InGaAl2P4 [I-42m, No. 121], Sn-on-Al substitution (Sn_Al), 1 in 16 / PET-MAD-S 1.6 (machine-learned potential) / ΔE_sub 1.4 eV
Te4O9 [R-3, No. 148], Ir-on-Te substitution (Ir_Te) (6-fold site), 1 in 16 / PET-OMat-S (machine-learned potential) (remark: doubtful: it includes the strain energy of another functional's geometry) / ΔE_sub 2.1 eV
KLi2As [R-3m, No. 166], Ge-on-As substitution (Ge_As), 1 in 16 / DFT (r2SCAN) / ΔE_sub 2.6 eV
InTe [Fm-3m, No. 225], Cu-on-In substitution (Cu_In), 1 in 16 / vdW-DF3-opt2 (remark: doubtful) / ΔE_sub 0.8 eV
Ti8C3N4 [C2/m], Si substituting for C (site 2 of 2), 1 in 6 / DFT-PBEsol / ΔE_sub 4.0 eV
In6GaAs3Sb4 [P1], P substituting for As (next to 1 Ga and 3 In), 1 in 6 / DFT (r2SCAN) / ΔE_sub 0.1 eV
monoclinic wolframite ScNbO4, La-on-Sc substitution (La_Sc), 1 in 4 / DFT-PBEsol / ΔE_sub 0.5 eV
V6GeSb [Pm-3], Zn substituting for Ge, 1 in 4 / r2SCAN+D3(BJ)+SOC / ΔE_sub 2.0 eV
SnGe11 [Pm, No. 6], Sb-on-Ge substitution (Sb_Ge) (site 1 of 11), 1 in 44 / WC (remark: doubtful: it includes the strain energy of another functional's geometry) / ΔE_sub 0.5 eV
Ga7AlP4As4 [P3m1, No. 156], Ge-on-As substitution (Ge_As) (site 4 of 4), 1 in 12 / DFT (LDA) (remark: doubtful: it includes the strain energy of another functional's geometry) / ΔE_sub 1.1 eV
PdSi2P3 [Imm2, No. 44], C-on-P substitution (C_P) (next to 2 Pd and 2 Si), 1 in 15 / DFT-PBEsol / ΔE_sub 1.8 eV
Ca2In8Ga [Cmmm], Cd substituting for In (site 3 of 3), 1 in 24 / PET-MAD-S 1.6 (machine-learned potential) / ΔE_sub 0.0 eV
Ga2AlAsSb2 [Cm, No. 8], Ge-on-Al substitution (Ge_Al), 1 in 6 / DFT-PBEsol (remark: doubtful) / ΔE_sub 0.9 eV
Ga5Al3N6P2 [Cm, No. 8], Ge-on-P substitution (Ge_P) (next to 3 Al and 1 Ga), 1 in 4 / DFT (r2SCAN) (remark: doubtful) / ΔE_sub 2.7 eV
G-phase Ti6Ni7Al16, Fe-on-Ni substitution (Fe_Ni) (site 1 of 2), 1 in 7 / hybrid DFT (HSE06) / ΔE_sub 1.9 eV
Hf3Zn3N [Fd-3m, No. 227], Ag-on-Zn substitution (Ag_Zn) (6-fold site), 1 in 12 / SG4 (remark: doubtful: it includes the strain energy of another functional's geometry) / ΔE_sub 0.3 eV
Sc2ZnO4 [R3m, No. 160], S-on-O substitution (S_O) (site 2 of 4), 1 in 16 / DFT-PBEsol / ΔE_sub 3.5 eV
MgZnO2 [C222, No. 21], In-on-Zn substitution (In_Zn) (site 2 of 2), 1 in 12 / MS0 (remark: doubtful: it includes the strain energy of another functional's geometry) / ΔE_sub 1.3 eV
Pb2STe [P1], Se substituting for S (site 2 of 3), 1 in 6 / hybrid DFT (HSE06) (remark: doubtful: it includes the strain energy of another functional's geometry) / ΔE_sub -0.2 eV
rhombohedral LaGaO3, Nd-on-La substitution (Nd_La), 1 in 6 / MACE-MPA-0 (machine-learned potential) / ΔE_sub 0.3 eV
HfTa5C6 [C2/m], Sn substituting for Ta (site 3 of 3), 1 in 15 / DFT-PBEsol / ΔE_sub 5.5 eV
Ta4Al2CN [P-3m1, No. 164], O-on-N substitution (O_N), 1 in 4 / DFT-PBEsol (remark: doubtful) / ΔE_sub -0.3 eV
4Hb-TaSe2 [P63/mmc], Ru substituting for Ta (site 2 of 2), 1 in 12 / PET-OMat-S (machine-learned potential) (remark: doubtful: it includes the strain energy of another functional's geometry) / ΔE_sub 0.9 eV
Ni2SiO4 [Fd-3m], Mg substituting for Ni, 1 in 8 / DFT (r2SCAN) / ΔE_sub -3.9 eV
Ru5Rh2Al7 [P2/m, No. 10], Fe-on-Rh substitution (Fe_Rh), 1 in 4 / r2SCAN+rVV10 (remark: doubtful: it includes the strain energy of another functional's geometry) / ΔE_sub 1.6 eV
wurtzite-stannite Cu2CdGeS4 [Pmn21, No. 31], Bi-on-Cd substitution (Bi_Cd), 1 in 4 / hybrid DFT (HSE06) (remark: doubtful: it includes the strain energy of another functional's geometry) / ΔE_sub 2.4 eV
Zn3Ta2O8 [C2/c, No. 15], Bi-on-Zn substitution (Bi_Zn) (site 1 of 2), 1 in 6 / r2SCAN+D3(BJ) / ΔE_sub 3.5 eV
Rb2NaTiF6 [Fm-3m, No. 225], S-on-F substitution (S_F), 1 in 24 / DFT-PBEsol / ΔE_sub 2.9 eV
InGa3TeSe3 [P3m1, No. 156], Cl-on-Se substitution (Cl_Se) (site 2 of 3), 1 in 12 / BEEF-vdW (remark: doubtful: it includes the strain energy of another functional's geometry) / ΔE_sub 0.4 eV
B2 VRu [Pm-3m, No. 221], Sr-on-vanadium substitution (Sr_V), 1 in 16 / DFT (r2SCAN) / ΔE_sub 3.6 eV
Na2CaPbCl6 [R3], S substituting for Cl (site 2 of 2), 1 in 18 / DFT (r2SCAN) / ΔE_sub 3.0 eV
SrCa2As2 [P-3m1, No. 164], Bi-on-Ca substitution (Bi_Ca), 1 in 12 / DFT-PBEsol / ΔE_sub 2.3 eV